MoH2(cyclo[CCHCHCHCH])Cp adsorbed on Mo(110) | rev-vdW-DF2 | minimum Mo-Mo bond length between adsorbate and surface: 2.59 Å | d(C_ads–Mo_surf), shortest: 2.29 Å | d(H_ads–Mo_surf), shortest: 1.94 Å | longest Mo-C bond length in the adsorbate: 2.37 Å | length of the longest C-C bond within the adsorbed species: 1.49 Å | longest Mo-H bond length in the adsorbate: 1.92 Å